formula; case; functional; remark; result
pristine wurtzite ZnO(10-10); ligand transfer O* + BF3 → O-BF2* + F*, which hands F to a top Zn atom (originally bonded to 3 O), surface unit cell of 1.34 nm²; r2SCAN+rVV10; -; "zero-point energy contribution to the adsorption energy prior to reaction 0.03 eV; ZPE correction to the reaction energy (separated reactants → product) 0.02 eV"
β-Si3N4(0001) with 6.0 NH2 and 6.0 NH per nm²; "reaction N-TaCl4* + NH3 → N-TaCl3(NH2)* + HCl (co-reactant's ligand exchange; following N-H* + TaCl5 → N-TaCl4* + HCl; the grafted Ta is bonded to one N of the surface; one surface proton has also moved), 1.50 nm² cell"; r2SCAN+rVV10; -; ZPE contribution to the adsorption energy of the precursor state before reaction 0.11 eV
stepped H-covered Si(001)-(2×1) with SB steps of the nonrebonded type; "reaction GeH4(g) + H* → GeH3* + H2(g) (exchange with a surface group; the molecule's Ge atom gives one of its own H atoms to the leaving group, and takes the surface's) at a surface Si atom at a step's edge, surface cell area 4.73 nm²"; r2SCAN+rVV10; -; "ZPE contribution to the adsorption energy of the precursor state before reaction 0.03 eV; ΔE_ZPE of the overall reaction, from separated reactants to separated products -0.09 eV"
α-cristobalite SiO2(101) with a single-silanol surface concentration of 4.9 × 10¹⁴ cm⁻²; "reaction O-SiH(NMe2)2* + NH2 → O-Si(NMe2)2* + NH3 (hydrogen abstraction by a radical; following O-H* + SiH(NMe2)3 → O-SiH(NMe2)2* + HNMe2; the grafted Si is bonded to one O of the surface), 1.63 nm² surface cell"; r2SCAN+rVV10; no other adsorption site was searched; zero-point vibrational energy (ZPVE) correction to the adsorption energy prior to reaction 0.09 eV
bilayer-stepped 4H-SiC(0001), otherwise H-saturated; "reaction C2H4(g) → C2H4* (addition to dangling bonds; one C atom bonds to each site) at two neighbouring atoms of a step's edge (bare C and bare C), surface cell area 2.62 nm²"; r2SCAN+rVV10; -; "ZPE contribution to the adsorption energy of the precursor state before reaction 0.03 eV; ZPE correction to the reaction energy, separated reactants → product 0.21 eV"
otherwise uncovered (11-20) surface of GaN; "reaction H2(g) + Cl* → H* + HCl(g) (exchange with a surface group; the molecule's H atom bonds to the surface group's Cl atom, and the rest of the molecule stays on the surface) at a surface Ga atom, N-H at a neighbouring site, 1.14 nm² periodic surface cell"; r2SCAN+rVV10; -; "ZPE contribution to the adsorption energy of the precursor state before reaction 0.10 eV; ΔE_ZPE of the overall reaction, from separated reactants to separated products 0.07 eV"
bare hexagonal La2O3(0001); reaction HfCl4 → HfCl3* + Cl* (dissociative adsorption), 1.20 nm² cell; r2SCAN+rVV10; -; "ZPE contribution to the adsorption energy of the precursor state before reaction 0.04 eV; ZPE correction to the reaction energy, separated reactants → product 0.04 eV"
2×1-reconstructed Si0.5Ge0.5(100) surface, one H per dimer atom; etch step (*Si)2(*SiH)GeH + H2O2(g) → (*Si)(*SiH)GeH(OH) + *Si(OH) (H2O2 breaking the Ge-Si back bond), initial bond lengths at one Ge site: Ge–H 1.54 Å, Ge–Si 2.40, 2.41, 2.44 Å, cell area 1.22 nm²; r2SCAN+rVV10; one random arrangement of the alloy; "zero-point energy contribution to the adsorption energy prior to reaction 0.03 eV; ZPE correction to the reaction energy (separated reactants → product) 0.05 eV"